Relaxed structures from a DFT study of N at the Σ7 (321)[-111] symmetric tilt grain boundary in fcc Cu

They can include metastable forms and reference structures, such as a clean host or a free molecule. Learned potentials proposed many of the starting structures, and made any amorphous part.

A periodic cell (Cu200N), relaxed in r2SCAN with the first 32 atoms held:
201
Lattice="8.2576 -3.8621 0 8.2576 7.7243 0 0 0 24.3917" pbc="T T T"
Cu 5.228 -0.902 0.662
Cu 3.164 2.96 0.662
Cu 9.357 2.96 0.662
Cu 7.293 6.822 0.662
Cu 3.298 0.558 1.048
Cu 9.491 0.558 1.048
Cu 7.427 4.42 1.048
Cu 13.62 4.42 1.048
Cu 9.492 -2.159 1.667
Cu 7.427 1.703 1.667
Cu 13.621 1.704 1.667
Cu 11.556 5.566 1.667
Cu 7.43 -0.774 1.836
Cu 5.365 3.088 1.836
Cu 11.559 3.088 1.836
Cu 9.494 6.95 1.836
Cu 4.968 -0.919 22.712
Cu 11.162 -0.919 22.712
Cu 9.097 2.943 22.712
Cu 15.29 2.943 22.712
Cu 6.919 -2.384 23.582
Cu 4.854 1.478 23.582
Cu 11.048 1.478 23.582
Cu 8.983 5.34 23.582
Cu 0.879 0.191 23.867
Cu 7.073 0.191 23.867
Cu 5.008 4.053 23.867
Cu 11.202 4.053 23.867
Cu 2.865 -1.233 23.986
Cu 9.059 -1.233 23.986
Cu 6.994 2.629 23.986
Cu 13.188 2.629 23.986
Cu 7.431 -3.179 2.498
Cu 5.367 0.684 2.495
Cu 11.56 0.684 2.495
Cu 9.496 4.546 2.495
Cu 5.386 -1.779 3.002
Cu 3.32 2.084 3.003
Cu 9.514 2.082 3.003
Cu 7.45 5.947 3.003
Cu 3.287 -0.41 3.41
Cu 9.479 -0.411 3.412
Cu 7.415 3.453 3.409
Cu 13.608 3.452 3.414
Cu 1.236 0.922 3.946
Cu 7.43 0.922 3.946
Cu 5.365 4.785 3.945
Cu 11.559 4.784 3.944
Cu 7.438 -1.528 4.376
Cu 5.373 2.336 4.37
Cu 11.566 2.334 4.375
Cu 9.503 6.198 4.371
Cu 5.357 -0.137 4.881
Cu 11.549 -0.137 4.881
Cu 9.486 3.724 4.879
Cu 15.68 3.723 4.887
Cu 3.3 1.237 5.361
Cu 9.493 1.234 5.362
Cu 7.429 5.098 5.359
Cu 13.623 5.099 5.362
Cu 3.295 -1.248 5.803
Cu 9.49 -1.249 5.808
Cu 7.422 2.613 5.804
Cu 13.616 2.612 5.811
Cu 1.235 0.12 6.311
Cu 7.429 0.116 6.31
Cu 5.358 3.979 6.306
Cu 11.556 3.978 6.308
Cu 7.424 -2.35 6.796
Cu 5.357 1.512 6.79
Cu 11.548 1.511 6.796
Cu 9.483 5.378 6.786
Cu 9.487 2.908 7.247
Cu 5.363 -0.951 7.253
Cu 3.295 2.908 7.257
Cu 7.426 6.77 7.261
Cu 3.302 0.407 7.741
Cu 9.49 0.398 7.745
Cu 7.421 4.264 7.733
Cu 13.622 4.266 7.742
Cu 9.485 -2.079 8.185
Cu 7.413 1.774 8.175
Cu 13.614 1.773 8.177
Cu 11.55 5.645 8.166
Cu 7.432 -0.712 8.709
Cu 5.357 3.146 8.698
Cu 11.558 3.147 8.708
Cu 9.496 7.018 8.7
Cu 7.406 -3.145 9.242
Cu 5.343 0.716 9.241
Cu 11.524 0.711 9.24
Cu 9.467 4.579 9.21
Cu 5.377 -1.748 9.584
Cu 3.306 2.105 9.595
Cu 9.484 2.1 9.568
Cu 7.446 5.97 9.59
Cu 3.287 -0.472 10.11
Cu 9.481 -0.473 10.143
Cu 7.403 3.392 10.102
Cu 13.624 3.378 10.108
Cu 1.215 0.942 10.512
Cu 7.423 0.941 10.519
Cu 5.34 4.787 10.504
Cu 11.552 4.832 10.489
Cu 11.73 2.377 11.339
Cu 7.525 -1.458 11.383
Cu 5.462 2.383 11.363
Cu 9.578 6.273 11.36
Cu 9.381 3.745 11.583
Cu 5.3 -0.184 11.659
Cu 11.515 -0.21 11.666
Cu 15.628 3.696 11.671
Cu 3.318 1.229 11.79
Cu 9.534 1.263 11.793
Cu 7.409 5.123 11.788
Cu 13.643 5.109 11.773
Cu 0.978 0.879 12.859
Cu 7.138 0.879 12.858
N 10.532 2.786 12.864
Cu 5.105 4.747 12.863
Cu 11.3 4.738 12.86
Cu 2.911 -0.595 13.219
Cu 9.088 -0.575 13.227
Cu 7.011 3.293 13.236
Cu 13.31 3.314 13.255
Cu 4.971 -1.722 13.863
Cu 2.898 2.145 13.867
Cu 9.02 2.112 13.934
Cu 7.048 6.01 13.885
Cu 7.048 -3.09 14.049
Cu 4.952 0.756 14.041
Cu 11.169 0.723 14.065
Cu 9.062 4.653 14.065
Cu 7.029 -0.691 14.704
Cu 4.955 3.171 14.706
Cu 11.17 3.16 14.741
Cu 9.11 7.038 14.708
Cu 9.077 -2.09 15.207
Cu 6.989 1.766 15.218
Cu 13.222 1.765 15.219
Cu 11.146 5.637 15.211
Cu 2.919 0.403 15.614
Cu 9.098 0.387 15.646
Cu 7.051 4.252 15.622
Cu 13.244 4.265 15.622
Cu 4.971 -0.925 16.148
Cu 11.154 -0.929 16.154
Cu 9.088 2.928 16.191
Cu 15.295 2.938 16.159
Cu 7.023 -2.337 16.585
Cu 4.95 1.522 16.587
Cu 11.152 1.517 16.598
Cu 9.091 5.384 16.583
Cu 0.847 0.138 17.094
Cu 7.033 0.133 17.104
Cu 4.975 3.992 17.097
Cu 11.171 3.996 17.091
Cu 2.904 -1.234 17.57
Cu 9.092 -1.241 17.58
Cu 7.022 2.62 17.584
Cu 13.224 2.625 17.575
Cu 2.902 1.249 18.016
Cu 9.094 1.244 18.035
Cu 7.033 5.109 18.015
Cu 13.228 5.115 18.018
Cu 4.961 -0.116 18.52
Cu 11.158 -0.119 18.521
Cu 9.093 3.749 18.528
Cu 15.285 3.747 18.519
Cu 7.035 -1.511 19.007
Cu 4.966 2.35 19.01
Cu 11.163 2.354 19.01
Cu 9.101 6.215 18.999
Cu 9.093 -2.906 19.468
Cu 7.025 0.955 19.474
Cu 13.221 0.959 19.466
Cu 11.16 4.822 19.464
Cu 2.897 -0.395 19.954
Cu 9.091 -0.397 19.962
Cu 7.025 3.468 19.959
Cu 13.22 3.469 19.954
Cu 4.969 -1.768 20.387
Cu 2.902 2.092 20.389
Cu 9.097 2.094 20.393
Cu 7.035 5.955 20.385
Cu 7.022 -3.139 20.916
Cu 4.956 0.724 20.919
Cu 11.152 0.724 20.917
Cu 9.088 4.588 20.916
Cu 9.114 7.02 21.449
Cu 7.049 -0.704 21.451
Cu 4.984 3.159 21.451
Cu 11.178 3.16 21.451
Cu 9.077 -2.097 21.799
Cu 7.013 1.766 21.8
Cu 13.209 1.767 21.796
Cu 11.143 5.629 21.796
Cu 2.9 0.5 22.332
Cu 9.094 0.5 22.334
Cu 7.03 4.363 22.332
Cu 13.222 4.361 22.33

A periodic cell (Cu200N), relaxed in r2SCAN with the first 32 atoms held:
201
Lattice="8.2576 -3.8621 0 8.2576 7.7243 0 0 0 24.3917" pbc="T T T"
Cu 5.228 -0.902 0.662
Cu 3.164 2.96 0.662
Cu 9.357 2.96 0.662
Cu 7.293 6.822 0.662
Cu 3.298 0.558 1.048
Cu 9.491 0.558 1.048
Cu 7.427 4.42 1.048
Cu 13.62 4.42 1.048
Cu 9.492 -2.159 1.667
Cu 7.427 1.703 1.667
Cu 13.621 1.704 1.667
Cu 11.556 5.566 1.667
Cu 7.43 -0.774 1.836
Cu 5.365 3.088 1.836
Cu 11.559 3.088 1.836
Cu 9.494 6.95 1.836
Cu 4.968 -0.919 22.712
Cu 11.162 -0.919 22.712
Cu 9.097 2.943 22.712
Cu 15.29 2.943 22.712
Cu 6.919 -2.384 23.582
Cu 4.854 1.478 23.582
Cu 11.048 1.478 23.582
Cu 8.983 5.34 23.582
Cu 0.879 0.191 23.867
Cu 7.073 0.191 23.867
Cu 5.008 4.053 23.867
Cu 11.202 4.053 23.867
Cu 2.865 -1.233 23.986
Cu 9.059 -1.233 23.986
Cu 6.994 2.629 23.986
Cu 13.188 2.629 23.986
Cu 7.428 -3.178 2.494
Cu 5.364 0.685 2.491
Cu 11.558 0.683 2.495
Cu 9.493 4.546 2.492
Cu 5.382 -1.777 3.002
Cu 3.318 2.084 3.004
Cu 9.512 2.082 3.002
Cu 7.446 5.945 3
Cu 3.282 -0.408 3.409
Cu 9.478 -0.412 3.412
Cu 13.603 3.449 3.409
Cu 7.412 3.45 3.406
Cu 1.23 0.921 3.943
Cu 7.427 0.919 3.94
Cu 5.361 4.778 3.945
Cu 11.552 4.779 3.939
Cu 7.435 -1.529 4.37
Cu 5.37 2.332 4.369
Cu 11.562 2.329 4.374
Cu 9.497 6.195 4.368
Cu 5.35 -0.138 4.878
Cu 11.546 -0.141 4.888
Cu 9.479 3.718 4.877
Cu 15.672 3.718 4.878
Cu 3.29 1.235 5.361
Cu 9.488 1.231 5.364
Cu 7.422 5.092 5.354
Cu 13.615 5.092 5.351
Cu 3.29 -1.255 5.798
Cu 9.484 -1.251 5.808
Cu 7.416 2.61 5.799
Cu 13.61 2.602 5.803
Cu 1.226 0.114 6.301
Cu 7.42 0.116 6.299
Cu 5.357 3.97 6.313
Cu 11.549 3.973 6.298
Cu 7.416 -2.358 6.778
Cu 5.342 1.509 6.787
Cu 11.542 1.506 6.8
Cu 9.479 5.366 6.777
Cu 5.348 -0.964 7.244
Cu 9.483 2.902 7.25
Cu 7.416 6.758 7.248
Cu 3.292 2.907 7.262
Cu 3.285 0.394 7.731
Cu 7.42 4.263 7.729
Cu 13.611 4.259 7.719
Cu 9.486 0.397 7.753
Cu 9.476 -2.09 8.178
Cu 7.402 1.781 8.159
Cu 13.605 1.763 8.176
Cu 11.54 5.631 8.165
Cu 7.404 -0.719 8.665
Cu 5.353 3.143 8.72
Cu 11.553 3.147 8.698
Cu 9.486 6.994 8.679
Cu 7.398 -3.169 9.202
Cu 5.301 0.703 9.222
Cu 9.454 4.576 9.225
Cu 11.522 0.715 9.267
Cu 5.356 -1.77 9.584
Cu 3.286 2.098 9.585
Cu 9.496 2.125 9.584
Cu 7.438 5.961 9.592
Cu 3.271 -0.495 10.107
Cu 9.481 -0.513 10.12
Cu 7.414 3.401 10.097
Cu 13.62 3.386 10.068
Cu 1.205 0.869 10.499
Cu 7.35 0.992 10.456
Cu 5.365 4.813 10.519
Cu 11.502 4.8 10.496
Cu 7.423 -1.655 11.28
Cu 5.475 2.388 11.403
Cu 9.595 6.259 11.433
Cu 11.769 2.477 11.45
Cu 5.241 -0.218 11.683
Cu 11.625 -0.195 11.668
N 8.365 -0.05 11.708
Cu 15.586 3.633 11.692
Cu 9.461 3.688 11.661
Cu 3.296 1.236 11.773
Cu 9.748 1.287 11.804
Cu 13.553 5.044 11.773
Cu 7.468 5.078 11.791
Cu 0.98 0.858 12.865
Cu 7.116 0.91 12.895
Cu 5.144 4.796 12.878
Cu 11.305 4.751 12.87
Cu 2.947 -0.56 13.254
Cu 7.056 3.31 13.272
Cu 13.278 3.329 13.33
Cu 9.153 -0.558 13.369
Cu 5.01 -1.719 13.871
Cu 2.939 2.126 13.88
Cu 9.129 2.166 13.886
Cu 7.079 6.015 13.877
Cu 9.12 4.628 14.046
Cu 7.07 -3.095 14.082
Cu 4.98 0.755 14.081
Cu 11.209 0.763 14.065
Cu 4.992 3.175 14.702
Cu 11.189 3.172 14.721
Cu 9.13 7.031 14.72
Cu 7.045 -0.685 14.765
Cu 9.107 -2.096 15.24
Cu 7.03 1.779 15.223
Cu 13.24 1.773 15.236
Cu 11.166 5.634 15.215
Cu 2.939 0.398 15.641
Cu 7.069 4.272 15.632
Cu 9.132 0.419 15.66
Cu 13.261 4.279 15.652
Cu 4.984 -0.929 16.167
Cu 11.181 -0.92 16.151
Cu 9.116 2.94 16.167
Cu 15.314 2.939 16.162
Cu 7.043 -2.336 16.609
Cu 4.969 1.53 16.594
Cu 11.173 1.531 16.599
Cu 9.107 5.388 16.591
Cu 0.862 0.134 17.108
Cu 7.05 0.147 17.12
Cu 4.991 3.996 17.098
Cu 11.183 4.002 17.104
Cu 2.916 -1.238 17.583
Cu 9.11 -1.231 17.59
Cu 7.044 2.63 17.581
Cu 13.241 2.63 17.586
Cu 2.913 1.256 18.021
Cu 9.113 1.257 18.035
Cu 7.049 5.114 18.023
Cu 13.24 5.116 18.035
Cu 4.973 -0.11 18.527
Cu 11.172 -0.113 18.521
Cu 15.299 3.748 18.528
Cu 9.106 3.752 18.526
Cu 7.047 -1.505 19.017
Cu 4.983 2.356 19.013
Cu 11.177 2.358 19.013
Cu 9.112 6.217 19.012
Cu 9.103 -2.903 19.477
Cu 7.04 0.963 19.48
Cu 13.235 0.96 19.469
Cu 11.169 4.821 19.477
Cu 2.906 -0.391 19.96
Cu 9.103 -0.391 19.966
Cu 7.037 3.47 19.963
Cu 13.229 3.47 19.966
Cu 4.978 -1.765 20.394
Cu 2.914 2.095 20.389
Cu 9.108 2.097 20.394
Cu 7.043 5.957 20.39
Cu 7.029 -3.137 20.921
Cu 4.964 0.726 20.92
Cu 11.16 0.725 20.916
Cu 9.095 4.589 20.919
Cu 7.055 -0.702 21.456
Cu 4.99 3.161 21.454
Cu 11.184 3.159 21.457
Cu 9.119 7.022 21.455
Cu 9.083 -2.095 21.799
Cu 7.018 1.767 21.801
Cu 13.213 1.766 21.797
Cu 11.148 5.631 21.798
Cu 2.903 0.501 22.334
Cu 9.098 0.501 22.335
Cu 7.032 4.363 22.334
Cu 13.225 4.363 22.336

A periodic cell (Cu200N), relaxed in r2SCAN with the first 32 atoms held:
201
Lattice="8.2576 -3.8621 0 8.2576 7.7243 0 0 0 24.3917" pbc="T T T"
Cu 5.228 -0.902 0.662
Cu 3.164 2.96 0.662
Cu 9.357 2.96 0.662
Cu 7.293 6.822 0.662
Cu 3.298 0.558 1.048
Cu 9.491 0.558 1.048
Cu 7.427 4.42 1.048
Cu 13.62 4.42 1.048
Cu 9.492 -2.159 1.667
Cu 7.427 1.703 1.667
Cu 13.621 1.704 1.667
Cu 11.556 5.566 1.667
Cu 7.43 -0.774 1.836
Cu 5.365 3.088 1.836
Cu 11.559 3.088 1.836
Cu 9.494 6.95 1.836
Cu 4.968 -0.919 22.712
Cu 11.162 -0.919 22.712
Cu 9.097 2.943 22.712
Cu 15.29 2.943 22.712
Cu 6.919 -2.384 23.582
Cu 4.854 1.478 23.582
Cu 11.048 1.478 23.582
Cu 8.983 5.34 23.582
Cu 0.879 0.191 23.867
Cu 7.073 0.191 23.867
Cu 5.008 4.053 23.867
Cu 11.202 4.053 23.867
Cu 2.865 -1.233 23.986
Cu 9.059 -1.233 23.986
Cu 6.994 2.629 23.986
Cu 13.188 2.629 23.986
Cu 7.432 -3.18 2.497
Cu 5.368 0.682 2.496
Cu 11.561 0.681 2.495
Cu 9.496 4.544 2.495
Cu 5.387 -1.779 3.004
Cu 3.323 2.08 3.005
Cu 9.516 2.079 3.004
Cu 7.45 5.942 3.004
Cu 3.29 -0.413 3.412
Cu 9.484 -0.415 3.412
Cu 7.418 3.446 3.413
Cu 13.611 3.449 3.411
Cu 1.241 0.917 3.945
Cu 7.434 0.917 3.945
Cu 5.369 4.777 3.943
Cu 11.56 4.779 3.943
Cu 7.443 -1.533 4.372
Cu 5.378 2.327 4.378
Cu 11.571 2.328 4.372
Cu 9.508 6.191 4.371
Cu 5.362 -0.145 4.885
Cu 11.555 -0.146 4.883
Cu 9.491 3.716 4.881
Cu 15.685 3.716 4.882
Cu 3.306 1.225 5.364
Cu 9.499 1.224 5.367
Cu 7.436 5.087 5.361
Cu 13.628 5.09 5.361
Cu 3.302 -1.259 5.809
Cu 9.495 -1.259 5.806
Cu 7.433 2.602 5.809
Cu 13.625 2.602 5.803
Cu 1.241 0.106 6.307
Cu 7.435 0.106 6.309
Cu 5.372 3.969 6.307
Cu 11.564 3.969 6.303
Cu 7.428 -2.361 6.79
Cu 5.366 1.498 6.799
Cu 11.559 1.502 6.789
Cu 9.495 5.364 6.793
Cu 3.305 2.897 7.249
Cu 5.371 -0.966 7.258
Cu 9.5 2.895 7.251
Cu 7.435 6.755 7.253
Cu 3.304 0.38 7.746
Cu 7.438 4.254 7.742
Cu 13.63 4.251 7.736
Cu 9.5 0.384 7.754
Cu 9.492 -2.101 8.176
Cu 7.43 1.766 8.178
Cu 13.625 1.766 8.174
Cu 11.563 5.622 8.178
Cu 7.436 -0.724 8.708
Cu 5.382 3.139 8.707
Cu 11.568 3.138 8.693
Cu 9.501 6.993 8.709
Cu 7.413 -3.172 9.231
Cu 5.348 0.692 9.247
Cu 11.548 0.702 9.223
Cu 9.477 4.558 9.226
Cu 5.386 -1.784 9.59
Cu 3.347 2.081 9.551
Cu 9.519 2.092 9.585
Cu 7.444 5.955 9.596
Cu 3.307 -0.522 10.127
Cu 9.488 -0.481 10.117
Cu 7.441 3.376 10.108
Cu 13.615 3.367 10.108
Cu 1.227 0.882 10.5
Cu 7.417 0.939 10.515
Cu 5.349 4.79 10.514
Cu 11.536 4.766 10.509
Cu 7.45 -1.487 11.31
Cu 5.517 2.413 11.389
Cu 11.672 2.39 11.388
Cu 9.59 6.234 11.383
Cu 5.337 -0.2 11.674
Cu 11.53 -0.152 11.665
Cu 15.594 3.65 11.678
Cu 9.444 3.69 11.662
N 10.025 -1.524 11.811
Cu 3.432 1.215 11.787
Cu 9.502 1.29 11.793
Cu 7.447 5.084 11.787
Cu 13.614 5.079 11.789
Cu 0.924 0.86 12.9
Cu 7.143 0.936 12.866
Cu 13.358 0.914 12.861
Cu 11.286 4.754 12.86
Cu 2.898 -0.577 13.24
Cu 9.06 -0.522 13.27
Cu 7.038 3.327 13.276
Cu 13.216 3.307 13.27
Cu 4.964 -1.709 13.87
Cu 2.894 2.159 13.887
Cu 9.093 2.159 13.886
Cu 7.033 6.021 13.865
Cu 4.948 0.767 14.043
Cu 9.095 4.635 14.045
Cu 7.008 -3.097 14.066
Cu 11.165 0.793 14.068
Cu 7.016 -0.672 14.706
Cu 4.958 3.181 14.7
Cu 11.15 3.19 14.717
Cu 9.082 7.036 14.714
Cu 9.056 -2.077 15.226
Cu 6.998 1.787 15.219
Cu 13.203 1.784 15.217
Cu 11.13 5.646 15.212
Cu 2.902 0.414 15.616
Cu 9.098 0.416 15.622
Cu 7.04 4.283 15.624
Cu 13.224 4.28 15.632
Cu 4.956 -0.915 16.152
Cu 11.15 -0.915 16.153
Cu 9.085 2.949 16.162
Cu 15.276 2.943 16.158
Cu 7.008 -2.328 16.591
Cu 4.946 1.532 16.581
Cu 11.142 1.537 16.59
Cu 9.076 5.397 16.588
Cu 0.832 0.146 17.099
Cu 7.026 0.146 17.096
Cu 4.965 4.008 17.094
Cu 11.155 4.011 17.099
Cu 2.891 -1.224 17.571
Cu 9.084 -1.225 17.576
Cu 7.02 2.636 17.572
Cu 13.212 2.636 17.577
Cu 2.895 1.259 18.016
Cu 9.088 1.257 18.017
Cu 7.025 5.118 18.02
Cu 13.215 5.122 18.022
Cu 4.953 -0.107 18.518
Cu 11.15 -0.107 18.517
Cu 9.084 3.755 18.522
Cu 15.276 3.754 18.522
Cu 7.026 -1.5 19.006
Cu 4.962 2.361 19
Cu 11.155 2.362 19.006
Cu 9.093 6.224 19.006
Cu 9.087 -2.895 19.468
Cu 7.023 0.967 19.466
Cu 13.215 0.967 19.468
Cu 11.15 4.83 19.467
Cu 2.892 -0.389 19.957
Cu 9.085 -0.389 19.958
Cu 7.019 3.473 19.957
Cu 13.213 3.475 19.959
Cu 4.963 -1.763 20.389
Cu 2.901 2.098 20.387
Cu 9.093 2.098 20.388
Cu 7.027 5.96 20.387
Cu 7.018 -3.133 20.916
Cu 4.955 0.729 20.914
Cu 11.147 0.728 20.914
Cu 9.082 4.591 20.916
Cu 7.047 -0.699 21.449
Cu 4.982 3.162 21.448
Cu 11.175 3.164 21.448
Cu 9.11 7.025 21.448
Cu 9.075 -2.094 21.798
Cu 7.011 1.769 21.798
Cu 13.203 1.769 21.798
Cu 11.139 5.631 21.797
Cu 2.899 0.501 22.331
Cu 9.092 0.501 22.332
Cu 7.028 4.362 22.332
Cu 13.221 4.364 22.334

A periodic cell (Cu200N), relaxed in r2SCAN with the first 32 atoms held:
201
Lattice="8.2576 -3.8621 0 8.2576 7.7243 0 0 0 24.3917" pbc="T T T"
Cu 5.228 -0.902 0.662
Cu 3.164 2.96 0.662
Cu 9.357 2.96 0.662
Cu 7.293 6.822 0.662
Cu 3.298 0.558 1.048
Cu 9.491 0.558 1.048
Cu 7.427 4.42 1.048
Cu 13.62 4.42 1.048
Cu 9.492 -2.159 1.667
Cu 7.427 1.703 1.667
Cu 13.621 1.704 1.667
Cu 11.556 5.566 1.667
Cu 7.43 -0.774 1.836
Cu 5.365 3.088 1.836
Cu 11.559 3.088 1.836
Cu 9.494 6.95 1.836
Cu 4.968 -0.919 22.712
Cu 11.162 -0.919 22.712
Cu 9.097 2.943 22.712
Cu 15.29 2.943 22.712
Cu 6.919 -2.384 23.582
Cu 4.854 1.478 23.582
Cu 11.048 1.478 23.582
Cu 8.983 5.34 23.582
Cu 0.879 0.191 23.867
Cu 7.073 0.191 23.867
Cu 5.008 4.053 23.867
Cu 11.202 4.053 23.867
Cu 2.865 -1.233 23.986
Cu 9.059 -1.233 23.986
Cu 6.994 2.629 23.986
Cu 13.188 2.629 23.986
Cu 7.428 -3.178 2.494
Cu 5.363 0.685 2.494
Cu 11.557 0.685 2.494
Cu 9.492 4.548 2.494
Cu 5.381 -1.777 3.003
Cu 3.317 2.085 3.004
Cu 9.509 2.084 3.001
Cu 7.445 5.947 3.004
Cu 3.281 -0.408 3.412
Cu 9.474 -0.411 3.412
Cu 7.408 3.453 3.408
Cu 13.603 3.453 3.412
Cu 1.23 0.925 3.947
Cu 7.422 0.922 3.945
Cu 5.357 4.784 3.946
Cu 11.551 4.787 3.944
Cu 7.431 -1.526 4.372
Cu 5.366 2.335 4.373
Cu 11.558 2.337 4.373
Cu 9.495 6.201 4.372
Cu 5.348 -0.136 4.882
Cu 11.541 -0.137 4.881
Cu 9.474 3.727 4.875
Cu 15.67 3.725 4.882
Cu 3.29 1.238 5.365
Cu 9.482 1.238 5.357
Cu 7.418 5.099 5.361
Cu 13.612 5.1 5.361
Cu 3.285 -1.246 5.806
Cu 9.476 -1.247 5.809
Cu 7.41 2.615 5.802
Cu 13.604 2.614 5.806
Cu 1.222 0.12 6.311
Cu 7.414 0.116 6.311
Cu 5.349 3.978 6.309
Cu 11.542 3.983 6.306
Cu 7.406 -2.349 6.79
Cu 5.341 1.513 6.795
Cu 11.534 1.514 6.791
Cu 9.47 5.377 6.789
Cu 9.472 2.913 7.241
Cu 5.346 -0.952 7.256
Cu 3.281 2.912 7.258
Cu 7.406 6.772 7.253
Cu 9.474 0.407 7.737
Cu 7.408 4.265 7.744
Cu 13.601 4.268 7.739
Cu 3.283 0.405 7.75
Cu 9.466 -2.08 8.178
Cu 7.396 1.779 8.168
Cu 13.592 1.777 8.175
Cu 11.53 5.644 8.178
Cu 7.41 -0.715 8.716
Cu 5.344 3.151 8.708
Cu 11.538 3.155 8.696
Cu 9.471 7.008 8.698
Cu 7.382 -3.151 9.233
Cu 5.315 0.72 9.243
Cu 11.509 0.727 9.243
Cu 9.436 4.583 9.229
Cu 5.348 -1.752 9.592
Cu 3.289 2.119 9.593
Cu 9.474 2.124 9.56
Cu 7.412 5.974 9.585
Cu 3.266 -0.486 10.121
Cu 9.471 -0.467 10.107
Cu 7.394 3.38 10.116
Cu 13.587 3.383 10.105
Cu 1.208 0.93 10.489
Cu 7.391 0.955 10.501
Cu 5.324 4.798 10.508
Cu 11.485 4.798 10.501
Cu 7.45 -1.474 11.272
Cu 5.455 2.406 11.425
Cu 11.662 2.417 11.389
Cu 9.568 6.28 11.405
Cu 5.278 -0.163 11.665
Cu 11.484 -0.162 11.676
Cu 9.51 1.298 11.739
Cu 9.418 3.712 11.659
Cu 15.572 3.657 11.655
Cu 3.297 1.25 11.778
Cu 7.426 5.105 11.771
Cu 13.536 5.098 11.772
Cu 7.162 0.945 12.846
Cu 1.021 0.841 12.864
Cu 5.122 4.728 12.856
Cu 11.286 4.721 12.865
N 7.832 -1.748 13.177
Cu 2.941 -0.583 13.218
Cu 13.237 3.267 13.241
Cu 9.241 -0.454 13.261
Cu 7.088 3.316 13.257
Cu 4.948 -1.742 13.89
Cu 9.143 2.136 13.867
Cu 2.968 2.155 13.877
Cu 7.058 5.964 13.88
Cu 4.986 0.751 14.048
Cu 6.995 -3.203 14.139
Cu 11.221 0.783 14.06
Cu 9.123 4.602 14.069
Cu 7.048 -0.698 14.697
Cu 5.017 3.168 14.712
Cu 11.188 3.171 14.729
Cu 9.13 7 14.717
Cu 9.133 -2.098 15.236
Cu 7.044 1.759 15.21
Cu 13.238 1.767 15.219
Cu 11.157 5.627 15.222
Cu 2.946 0.395 15.615
Cu 9.147 0.412 15.644
Cu 7.075 4.25 15.642
Cu 13.248 4.253 15.652
Cu 4.994 -0.931 16.16
Cu 11.194 -0.929 16.157
Cu 9.12 2.926 16.161
Cu 15.31 2.919 16.165
Cu 7.044 -2.344 16.611
Cu 4.984 1.52 16.584
Cu 11.182 1.523 16.598
Cu 9.106 5.375 16.601
Cu 0.866 0.13 17.095
Cu 7.06 0.128 17.086
Cu 4.997 3.993 17.1
Cu 11.183 3.995 17.111
Cu 2.923 -1.239 17.578
Cu 9.117 -1.239 17.575
Cu 7.051 2.617 17.58
Cu 13.242 2.618 17.59
Cu 2.927 1.244 18.017
Cu 9.117 1.246 18.027
Cu 7.048 5.104 18.028
Cu 13.242 5.107 18.032
Cu 4.982 -0.119 18.521
Cu 11.175 -0.119 18.524
Cu 9.106 3.742 18.527
Cu 15.302 3.741 18.528
Cu 7.051 -1.51 19.011
Cu 4.986 2.348 19.003
Cu 11.177 2.35 19.014
Cu 9.114 6.214 19.007
Cu 9.109 -2.907 19.469
Cu 7.043 0.953 19.466
Cu 13.236 0.951 19.475
Cu 11.169 4.817 19.475
Cu 2.908 -0.397 19.957
Cu 9.104 -0.399 19.957
Cu 7.037 3.462 19.961
Cu 13.231 3.464 19.966
Cu 4.979 -1.77 20.391
Cu 2.917 2.091 20.386
Cu 9.107 2.09 20.39
Cu 7.045 5.952 20.392
Cu 7.033 -3.139 20.916
Cu 4.967 0.722 20.914
Cu 11.159 0.723 20.919
Cu 9.094 4.585 20.917
Cu 7.056 -0.706 21.455
Cu 4.99 3.155 21.453
Cu 11.183 3.158 21.456
Cu 9.12 7.019 21.455
Cu 9.086 -2.098 21.798
Cu 7.019 1.763 21.799
Cu 13.212 1.763 21.8
Cu 11.148 5.628 21.799
Cu 2.906 0.5 22.331
Cu 9.097 0.498 22.33
Cu 7.032 4.361 22.332
Cu 13.227 4.363 22.334
